Calculated properties

## Hf2N2S (Immm), -3.6% uniaxial strain along [010], other dimensions held
sX-LDA results
calculated band gap: 2.7 eV